Calculated properties

* clean Si(001)-2×1, reaction SiH2Cl2(g) → SiH2Cl* + Cl* (dissociative adsorption; the two halves go to the two atoms of one dimer) at whichever two nearby dimer atoms give the lowest path (bare Si and bare Si), 2.36 nm² cell: HSE06-D3(BJ)//r²SCAN+rVV10 (remark: not checked against measurements) binding energy before reaction (negative if bound) -0.59 eV, overall reaction energy, from the separated reactants to the product -2.48 eV, reaction energy for the lowest-energy site found, from separated reactants to product -2.53 eV
* SiO2(101) surface (α-cristobalite) bearing 4.9 OH/nm² as single silanols, reaction O-Ru(EtCp)* + H2O → O-Ru(OH)* + EtCpH (co-reactant's ligand exchange; following O-H* + Ru(EtCp)(dmpd) → O-Ru(EtCp)* + Hdmpd; the grafted Ru is bonded to one O and one OH of the surface; dmpd = 2,4-dimethylpentadienyl), 1.63 nm² simulation cell: r²SCAN+rVV10 (remark: not checked against measurements) binding energy before reaction (negative if bound) -0.95 eV, reaction energy ΔE, separated reactants → separated products 2.87 eV, E_rxn with the gaseous product still adsorbed, relative to the separated reactants -0.17 eV, ΔE_des of the gaseous product 3.04 eV